| formula | space group | case | method | elastic strain energy [meV/atom] | average in-plane stress (tensile positive) [GPa] |
|---|---|---|---|---|---|
| Mg2Cd2Zn3O7 | R3m | +1.2% biaxial strain in the (0001) plane | SevenNet-0 (machine-learned potential) | 2.171 | 2.106 |
| AlN | - | -0.75% biaxial strain parallel to (0001) | DFT (PBE) | 1.772 | -3.476 |